Computed values

hexagonal GaN, (Li_{Ga}–H_{i}) defect complex, charge 0, spin 1/2, about Cs symmetry, nucleus: Ga with 4 N at 1.93 to 1.98 Å and 1 Li at 2.69 Å, 1.98 Å from the atom with the most spin; PBEsol on HSE06 geometries; ⁶⁹Ga quadrupole coupling constant: 12.1 MHz; Voronoi atomic spin population ρ: 0.000 electrons
β-Ga2O3, K_{Ga} center, charge -1, spin 1/2, on the Ga site with 6 O at a mean 2.00 Å, about C1 symmetry, nucleus: Ga with 4 O at 1.83 to 1.85 Å, 2.91 Å from the atom with the most spin; DFT-HSE06 (remark: this charge is never the stable one); ⁶⁹Ga quadrupole coupling constant: 13.5 MHz; η_EFG: 0.66; Voronoi atomic spin population ρ: -0.003 electrons; s-projected spin magnetization within the atom's PAW sphere: -0.001 electrons; PAW-sphere p spin population of the atom: -0.002 electrons